First-principles data

Task: estimate the HSE result for Mo replacing Ga (Mo_Ga) in ordered Ga₀.₈₇₅Al₀.₁₂₅As in F4̄3m, No. 216 (ordered compound, not a random alloy, Wyckoff site 4a, 4 × As at d_avg = 2.46 Å, Δμ_i = 0 for every element i (relative to the pure element)) (remark: a hybrid suits this metal reservoir poorly; not checked against measurements).
Answer: energy of defect formation with the Fermi level at the gap centre 2.71 eV, q minimizing the formation energy E_f(q) at E_F = E_g/2 above the VBM 1 e, E_f(q = +1, E_F = E_VBM) 1.97 eV, E_f(q = 0, E_F = E_VBM) 2.92 eV and E_f(q = -1, E_F = E_VBM) 4.12 eV

Q: What does r2SCAN with HSE06 band edges give for interstitial K in cubic La2O3 in Ia-3 (with the pure elements as reservoirs) (remark: a lower state may be missing; not checked against measurements)?
A: The energy of defect formation with the Fermi level at the gap centre is 1.13 eV and the q minimizing the formation energy E_f(q) at E_F = E_g/2 above the VBM is 1 e.

Task: estimate the r2SCAN+rVV10 with HSE06 band edges result for Rh on Bi's site in BiSbTe3 in P2/m (an ordered alloy, with the pure elements as reservoirs) (remark: an unsure finite-size correction; not checked against measurements).
Answer: energy of defect formation with the Fermi level at the gap centre 0.27 eV and q minimizing the formation energy E_f(q) at E_F = E_g/2 above the VBM 0.00 e

Task: estimate the rev-vdW-DF2 with HSE06 band edges result for Se on Te's site in rhombohedral Sb2Te3 in R-3m (on the 3a site with 6 Sb neighbours at a mean 3.17 Å, with the pure elements as reservoirs) (remark: an unsure finite-size correction; not checked against measurements).
Answer: energy of defect formation with the Fermi level at the gap centre -0.21 eV and q minimizing the formation energy E_f(q) at E_F = E_g/2 above the VBM 0.00 e

Task: estimate the HSE result for Na replacing Si (Na_Si) in Si₂CN₄ in Aea2, No. 41 (μ_i = μ_i(pure element) for every species) (remark: not checked against measurements).
Answer: energy of defect formation with the Fermi level at the gap centre 6.17 eV, q minimizing the formation energy E_f(q) at E_F = E_g/2 above the VBM -3 e, E_f(q = +3, E_F = E_VBM) 4.48 eV, E_f(q = 0, E_F = E_VBM) 7.99 eV, E_f(q = -1, E_F = E_VBM) 9.68 eV and E_f(q = -3, E_F = E_VBM) 14.84 eV

Task: estimate the HSE result for vanadium replacing In in zinc-blende InSb in F4̄3m, No. 216 (μ_i = μ_i(pure element) for every species) (remark: an unsure finite-size correction; a hybrid suits this metal reservoir poorly; not checked against measurements).
Answer: energy of defect formation with the Fermi level at the gap centre 0.54 eV, q minimizing the formation energy E_f(q) at E_F = E_g/2 above the VBM 0.00 e and E_f(q = 0, E_F = E_VBM) 0.54 eV

Task: estimate the r2SCAN with HSE06 band edges result for Au replacing Al (Au_Al) in ordered In₀.₂₅Al₀.₇₅P in P4̄3m, No. 215 (ordered alloy, chemical potentials referenced to the elemental phases) (remark: not checked against measurements).
Answer: energy of defect formation with the Fermi level at the gap centre 2.89 eV and q minimizing the formation energy E_f(q) at E_F = E_g/2 above the VBM -1 e

Q: What does HSE give for Mn replacing B (Mn_B) in zinc-blende BAs (μ_i = μ_i(pure element) for every species) (remark: a hybrid suits this metal reservoir poorly; not checked against measurements)?
A: The energy of defect formation with the Fermi level at the gap centre is 2.07 eV, the q minimizing the formation energy E_f(q) at E_F = E_g/2 above the VBM is -1 e, the E_f(q = +1, E_F = E_VBM) is 2.11 eV, the E_f(q = 0, E_F = E_VBM) is 2.28 eV and the E_f(q = -1, E_F = E_VBM) is 2.98 eV.

Task: estimate the rev-vdW-DF2 with HSE06 band edges result for Pd replacing Cd (Pd_Cd) in wurtzite CdSe in P6₃mc, No. 186 (μ_i = μ_i(pure element) for every species) (remark: not checked against measurements).
Answer: energy of defect formation with the Fermi level at the gap centre 2.19 eV and q minimizing the formation energy E_f(q) at E_F = E_g/2 above the VBM 0.00 e

Q: What does HSE give for Co replacing Al (Co_Al) in ordered Ga₀.₇₅Al₀.₂₅P in P4̄3m, No. 215 (ordered alloy, chemical potentials referenced to the elemental phases) (remark: a hybrid suits this metal reservoir poorly; not checked against measurements)?
A: The energy of defect formation with the Fermi level at the gap centre is 0.98 eV, the q minimizing the formation energy E_f(q) at E_F = E_g/2 above the VBM is -1 e, the E_f(q = 0, E_F = E_VBM) is 1.82 eV and the E_f(q = -1, E_F = E_VBM) is 2.12 eV.

Q: What does r2SCAN+rVV10 with HSE06 band edges give for O on Se's site in orthorhombic Sb2Se3 in Pnma (on the 4c site with 3 Sb neighbours at a mean 2.76 Å, with the pure elements as reservoirs) (remark: a lower state may be missing; not checked against measurements)?
A: The energy of defect formation with the Fermi level at the gap centre is -1.13 eV and the q minimizing the formation energy E_f(q) at E_F = E_g/2 above the VBM is 0.00 e.

Q: What does HSE give for Ag replacing Pb (Ag_Pb) in tetragonal PbTiO₃ (μ_i = μ_i(pure element) for every species) (remark: not checked against measurements)?
A: The energy of defect formation with the Fermi level at the gap centre is 1.82 eV, the q minimizing the formation energy E_f(q) at E_F = E_g/2 above the VBM is -1 e and the E_f(q = -1, E_F = E_VBM) is 3.38 eV.